Simulation summary

At the PBEsol level, tetragonal BaCuSiGe2 (space group I4mm, #107) shows a DOS near E_F (about ±0.2 eV) of 0.194 states/eV per atom, an isotropically averaged Drude plasma energy of 5.003 eV, an intraband plasma frequency ω_p (E ∥ ab) of 5.899 eV, a direction-averaged resistivity scaling figure of merit (ρ_0λ) of 20.44 10⁻¹⁶ Ω m² and a resistivity–mean free path product in the basal plane of 15.19 10⁻¹⁶ Ω m².
According to PBEsol, cubic HfNb2O7 (space group Pa-3, #205) (at 6 GPa) (remark: without LO-TO splitting) has a top zone-centre optical mode of 979 cm^-1.